Computed values

The (110) surface of Ba3Ga4Si2 (space group C2/m) (8.1 Å film) was studied in PBEsol, where its E_surf equals 0.9 J m⁻².

The (100) surface of CdZn2S3 (space group Imm2) (3.9 Å film) was studied in PET-MAD-S 1.6 (machine-learned potential), where its E_surf equals 0.4 J m⁻².